Calculated properties

unmodified tantalum (110), ordered monolayer of the phosphonic acid C6H7O3P (R-PO(OH)2 → RPO3* + H2, R = phenyl), 5.21 molecules per nm², 2 per cell; rev-vdW-DF2 (remark: this kind of calculation missed its lab check; such changes were mostly too negative); work function difference (coated minus uncoated): -2.94 eV